Computed values

compound & symmetry & case & functional & remark & formation enthalpy [eV] & measured \\
\hline
magnesium zinc oxide (MgZnO$_{2}$) & Cmmm & neutral vacancy on the Mg sublattice, supercell size: 32 atoms, reference: pure elements & DFT (PBE) & - & 7.99 & - \\
Mg4AlSb & R-3m & neutral Mg interstitial, 24-atom cell, from the pure elements & PET-MAD-S 1.6 (machine-learned potential) & - & 0.65 & - \\
galena (PbS) & - & neutral Pb on the S site, supercell of 54 atoms, under sulfur-rich conditions & DFT (PBE) & doubtful: it includes the strain energy of another functional's geometry & 4.56 & - \\
AlCScTe & R3m & neutral H interstitial defect, supercell size: 28 atoms, reference: pure elements & DFT (PBE) & doubtful: it includes the strain energy of another functional's geometry & -0.20 & - \\
intermetallic CaMg$_{14}$Nb & P$\bar{6}$m2 & neutral vacancy on the Mg sublattice (next to 2 Ca and 10 Mg), supercell size: 48 atoms, reference: pure elements & r2SCAN meta-GGA & doubtful: it includes the strain energy of another functional's geometry & 0.74 & - \\
Cd$_{6}$S$_{3}$Se$_{2}$Te & Cm & neutral vacancy on the Se sublattice (site 2 of 2), supercell size: 36 atoms, reference: pure elements & r2SCAN+D3(BJ)-ATM & doubtful: it includes the strain energy of another functional's geometry & 3.29 & - \\
rock-salt YAs & Fm-3m & neutral H interstitial, 32-atom cell, Y-rich & DFT (PBEsol) & - & 0.67 & - \\
L12 Cu3Au & Pm-3m & neutral Au-on-Cu antisite, 32-atom cell, Cu-rich & r2SCAN meta-GGA & - & 0.37 & - \\
Na$_{2}$OSe & P4/mmm & neutral vacancy on the O sublattice, supercell size: 32 atoms, reference: pure elements & DFT (PBE) & - & -0.19 & - \\
CHf$_{3}$N$_{5}$Zr$_{3}$ & P2/m & neutral vacancy on the Zr sublattice (next to 6 N), supercell size: 24 atoms, reference: pure elements & DFT (PBE) & doubtful: it includes the strain energy of another functional's geometry & 2.50 & - \\
potassium palladium oxide (KPd$_{2}$O$_{3}$) & R$\bar{3}$m & neutral vacancy on the K sublattice, supercell size: 24 atoms, reference: pure elements & DFT (PBEsol) & - & 2.62 & - \\
GeO$_{8}$Si$_{3}$ & C2 & neutral vacancy on the O sublattice (site 1 of 4), supercell size: 24 atoms, reference: pure elements & PBE+D3 & doubtful: it includes the strain energy of another functional's geometry & 4.87 & - \\
HfPtBi & I4mm & neutral Hf interstitial, 27-atom cell, from the pure elements & DFT (PBE) & - & 2.09 & - \\
magnesium zinc oxide (Mg$_{2}$Zn$_{3}$O$_{5}$) & R3m & neutral interstitial Mg, supercell size: 30 atoms, reference: pure elements & PET-OMat-S (machine-learned potential) & - & 0.75 & - \\
intermetallic Zr$_{6}$AlSn & Pm$\bar{3}$ & neutral vacancy on the Sn sublattice, supercell size: 32 atoms, reference: pure elements & r2SCAN meta-GGA & - & 4.20 & - \\
intermetallic CuAu$_{7}$ & Fm$\bar{3}$m & neutral vacancy on the Au sublattice (next to 12 Au), supercell of 32 atoms, under gold-rich conditions & r2SCAN meta-GGA & - & 0.25 & - \\
KReO4 & C2/c & neutral O vacancy, 24-atom cell, from the pure elements & SevenNet-0 (machine-learned potential) & - & 4.26 & - \\
tantalum vanadium boride (Ta$_{2}$VB$_{6}$) & R$\bar{3}$m & neutral Ta on the vanadium site, supercell size: 36 atoms, reference: pure elements & r2SCAN+SOC & doubtful: it includes the strain energy of another functional's geometry & 0.18 & - \\
strontium magnesium zinc nitride (Sr$_{4}$MgZnN$_{4}$) & Cmmm & neutral vacancy on the Sr sublattice (site 2 of 2), supercell size: 30 atoms, reference: pure elements & PET-OMat-S (machine-learned potential) & - & 4.65 & - \\
Al & Fm-3m & neutral Al vacancy, 27-atom cell, from the pure elements & EAM (force field) & - & 0.73 & Al (Fm-3m): vacancy formation energy = 0.66 eV (recommended monovacancy formation enthalpy) \\
MoSSe$_{3}$W & P3m1 & neutral vacancy on the W sublattice, supercell size: 24 atoms, reference: pure elements & r2SCAN+D3(BJ) & - & 5.04 & - \\
SSe$_{3}$Te$_{2}$Zn$_{6}$ & P3m1 & neutral vacancy on the Te sublattice (site 2 of 2), supercell size: 36 atoms, reference: pure elements & MACE-MPA-0+D3(BJ) (machine-learned potential) & - & 2.90 & - \\
Mg2SnSiN4 & I-4 & neutral Mg-on-Sn antisite, 32-atom cell, from the pure elements & DFT (PBE) & doubtful: it includes the strain energy of another functional's geometry & 1.58 & - \\
Ba2CaOsO6 & Fm-3m & neutral Ca-on-Ba antisite, 30-atom cell, from the pure elements & DFT-LDA & - & 0.86 & - \\
BMg$_{6}$NZn$_{2}$ & P4/mmm & neutral vacancy on the B sublattice, supercell size: 40 atoms, reference: pure elements & r2SCAN+rVV10 & - & -1.86 & - \\
Al$_{2}$AsP & P$\bar{4}$m2 & neutral As on the P site, supercell size: 32 atoms, reference: pure elements & MACE-MPA-0 (machine-learned potential) & - & 0.29 & - \\
Ge$_{3}$N$_{8}$Si$_{3}$ & P31c & neutral vacancy on the Si sublattice, supercell size: 28 atoms, reference: pure elements & PET-OMat-S (machine-learned potential) & - & 11.43 & - \\
hafnium carbide (HfC) & P6$_{3}$/mmc & neutral vacancy on the Hf sublattice, supercell of 32 atoms, under carbon-rich conditions & DFT (PBE) & doubtful & 7.11 & - \\
scandium niobium carbide (ScNbC$_{2}$) & R$\bar{3}$m & neutral O interstitial defect, supercell size: 28 atoms, reference: pure elements & r2SCAN meta-GGA & - & 0.21 & - \\
Ge7Si5 & P3m1 & neutral Ge vacancy (site 5 of 7), 48-atom cell, Si-rich & PET-MAD-S 1.6 (machine-learned potential) & - & 2.64 & - \\
intermetallic RuIr & P$\bar{6}$m2 & neutral H interstitial defect, supercell of 36 atoms, under iridium-rich conditions & SevenNet-l3i5 (machine-learned potential) & - & 1.14 & - \\
SnGeSi6 & R3m & neutral Ge vacancy, 32-atom cell, from the pure elements & PET-OMat-S (machine-learned potential) & - & 2.28 & - \\